First-principles data

Within PBEsol, Au1 Br2 Li1 (R-3m, rhombohedral) is found to have a calculated band-gap energy of 0.78 eV.
As1 In3 Sb2 (I-4m2, tetragonal) was studied in PBE, where its cell volume per atom equals 34.1 Å3/atom.
Within PBE, Sn2Ge3SiN8 (C2) (+1.2% biaxial strain in the (001) plane) is found to have a CBM effective mass of 0.16 m_e.
Mo1 N2 Nb1 (P-6m2, hexagonal) was studied in PBEsol, where its lowest zone-centre optic mode frequency (negative when imaginary) equals 185.6 cm^-1.
Within MACE-MPA-0 (machine-learned potential), Pb2 Se1 Te1 (Pmc21, orthorhombic) (-1.5% biaxial strain in the (100) plane) is found to have a cell volume per atom of 33.0 Å3/atom.
gallium nitride (-2% biaxial strain in the (0001) plane) was studied in r²SCAN, where its lowest zone-centre optic mode frequency (negative when imaginary) equals 139.8 cm^-1.
Within PBE, O4 Si1 Sn1 (P21, monoclinic) is found to have an enthalpy of formation of -2.05 eV per atom.
Ca1 Mn1 S3 (P63mc, hexagonal) was studied in PBE, where its enthalpy of formation equals -0.98 eV per atom.